Computed values

compound & space group & theory & calculated band gap [eV] \\
\hline
Sr4PbSe5 & I4/m & r²SCAN+rVV10 & 2.48 \\